Simulation summary

Al₃Cu₂Mo₃ [P3m1, #156] by DFT-LDA => average DOS within approximately ±0.2 eV of the Fermi level 0.660 states/eV per atom
SrCaLa2Cu [P4/mmm] by DFT (PBEsol) => average DOS within approximately ±0.2 eV of the Fermi level 1.658 states/eV per atom, polycrystalline shear modulus in the Voigt-Reuss-Hill approximation 11.17 GPa, isotropic Young's modulus in the Voigt–Reuss–Hill (VRH) scheme 29.67 GPa, C11 47.50 GPa, C12 29.54 GPa, C13 14.42 GPa
MnOSc₂ [R3m, #160] by r2SCAN+SOC => average DOS within approximately ±0.2 eV of the Fermi level 0.591 states/eV per atom, maximum atom-resolved spin moment 3.704 μ_B, maximum absolute site-resolved orbital moment m_orb 0.002 μ_B
MgSrZn₂ [Amm2, #38] by rev-vdW-DF2 => average DOS within approximately ±0.2 eV of the Fermi level 0.543 states/eV per atom, mean magnitude of the group velocity on the Fermi surface 5.656 10⁵ m/s
PSiW₂ [P4mm, #99] by SOGGA11 => average DOS within approximately ±0.2 eV of the Fermi level 0.290 states/eV per atom, mean magnitude of the group velocity on the Fermi surface 5.854 10⁵ m/s
L12 Pt₃Zr [Pm3̄m, #221] by optB88-vdW => average DOS within approximately ±0.2 eV of the Fermi level 0.189 states/eV per atom, mean magnitude of the group velocity on the Fermi surface 3.536 10⁵ m/s
AlCo₅ [Cmmm, #65] by r2SCAN meta-GGA => average DOS within approximately ±0.2 eV of the Fermi level 0.588 states/eV per atom, spin polarization ratio near the Fermi energy -51.17 %, maximum atom-resolved spin moment 1.793 μ_B
GeSiSn [P3m1, #156], (0001) plane strained biaxially by -1% by revTPSS => average DOS within approximately ±0.2 eV of the Fermi level 0.040 states/eV per atom